DFT results

Formula & Symmetry & Theory & Result \\
\hline
trigonal RhMnAsO$_6$ & P$\bar{3}$1c & r2SCAN+U & nearest neighbours (As–O) 1.84 Å; nearest neighbours (Rh–O) 1.96 Å; nearest neighbours (Mn–O) 2.10 Å \\
cubic Ta$_3$CrBa$_4$O$_{12}$ & Im$\bar{3}$m & r2SCAN+U & nearest neighbours (Ta–O) 2.01 Å; nearest neighbours (Cr–O) 2.05 Å; nearest neighbours (Ba–O) 2.87 Å \\
tetragonal AlIr$_4$ & I4/m & r²SCAN & states at the Fermi level per eV per atom of its element (Ir 5d) 0.94; states at the Fermi level per eV per atom of its element (Al 3p) 0.12 \\
tetragonal InRhTi$_2$ & P4/mmm & r²SCAN & absorption of a small sphere in water (400 to 700 nm) 11 μm²/μm³; absorption of a small sphere in water (700 to 1350 nm) 3.7 μm²/μm³ \\
monoclinic CuMgNaH$_4$ & P2$_1$/m & r²SCAN & electron density of states mass 1.5 m_e; effective density of conduction states at 300 K 4.8e+19 per cm³; distance to the next conduction band 0.00 eV; hole mass 1.2 m_e; hole density of states mass 3.5 m_e; effective density of valence states at 300 K 1.6e+20 per cm³ \\
tetragonal Ni$_2$Mn$_4$GeSi & P$\bar{4}$m2 & r²SCAN & field gradient Vzz (Ni) 1.18 ×10²¹ V/m²; field gradient's asymmetry (Ni) 0.27; quadrupole coupling size (Ni) 4.62 MHz; highest NQR line (Ni) 2.34 MHz; field gradient Vzz (Ge) 3.68 ×10²¹ V/m²; field gradient's asymmetry (Ge) 0.00 \\
La2NiN3 & Immm & r²SCAN & states at the Fermi level per eV per atom of its element (La 5d) 0.066; states at the Fermi level per eV per atom of its element (La 4f) 0.031; states at the Fermi level per eV per atom of its element (Ni 3d) 0.36; states at the Fermi level per eV per atom of its element (N 2p) 0.26 \\
Pd4Cu4Au3 & Immm & r²SCAN & nearest neighbours (Pd–Cu) 2.54 Å; nearest neighbours (Cu–Au) 2.70 Å; nearest neighbours (Pd–Au) 2.74 Å \\